{"formula": "Pt3Cd", "sg": "Pm-3m", "xc": "LAK", "electronic density of states near the Fermi level (within about 0.4 eV) [states/eV per atom]": 0.764}
{"formula": "Ag1 Rh1", "sg": "P4/mmm, No. 123", "xc": "GGA-PBEsol", "electronic density of states near the Fermi level (within about 0.4 eV) [states/eV per atom]": 1.292, "spin polarization near E_F [%]": -21.55, "largest single-site spin moment (m_max) [μ_B]": 0.569}
{"formula": "Mg1 Pb3 S4", "sg": "Pm3̄m, No. 221", "xc": "GGA-PBE", "electronic density of states near the Fermi level (within about 0.4 eV) [states/eV per atom]": 0.029}
{"formula": "Ag3 Ca1", "sg": "Pm3̄m, No. 221", "xc": "PW91", "electronic density of states near the Fermi level (within about 0.4 eV) [states/eV per atom]": 0.442}